DFT results

DFT-r2SCAN gives a C dangling bond (backed by three Si, a C adatom over a second-layer C) with added OH near the interface of SiO2 on the polar faces of 4H-SiC (0.4 Å into the amorphous SiO2 from interface 1, the Si face, (0001), of 4H-SiC against SiO2) (remark: one site in one model; its depth differs with its charge; this method missed its lab check) a d(O-H), q = 0 of 0.969 Å, a harmonic wavenumber of the O-H stretching vibration for charge state 0 of 3649 1/cm, an anharmonic ν̃(O–H) stretch, charge state 0 of 3436 1/cm, a harmonic ω(O-D) at charge state 0 of 2656 1/cm and an anharmonic O-D stretch wavenumber at charge state 0 of 2544 1/cm.
DFT-r2SCAN gives N on O's site with added H near the interface of amorphous HfO2 on amorphous In2O3 (5.5 Å into the amorphous In2O3 from interface 1) (remark: one site in one model; the passivant doesn't stay bonded at the defect; this method missed its lab check) a d(O-H), q = +6 of 1.046 Å, a harmonic wavenumber of the O-H stretching vibration for charge state +6 of 2189 1/cm, an anharmonic ν̃(O–H) stretch, charge state +6 of 1504 1/cm, a harmonic ω(O-D) at charge state +6 of 1594 1/cm and an anharmonic O-D stretch wavenumber at charge state +6 of 1177 1/cm.